Formula & Symmetry & System & Theory & Remark & a_iso(²⁷Al) [MHz] & ²⁷Al dipolar hyperfine coupling b (A∥ = a_iso + 2b) [MHz] \\
\hline
2H-AlN & - & carbon–oxygen defect pair (CN–ON), charge -1, spin 1/2, about Cs symmetry, nucleus: Al with 4 N at 1.86 to 1.91 Å, 3.11 Å from the atom with the most spin, mean of 2 alike & hybrid DFT (HSE06) & this charge is never the stable one; the isotropic part lacks core polarization & 27.7 & 1.58 \\
α-Al2O3 & R-3c & Si on Al's site next to Zr on Al's site, charge +1, spin 1/2, about C1 symmetry, nucleus: Al with 6 O at 1.83 to 2.03 Å, 3.53 Å from the atom with the most spin & hybrid DFT (HSE06) & this charge is never the stable one; the isotropic part lacks core polarization & 26.9 & 1.33 \\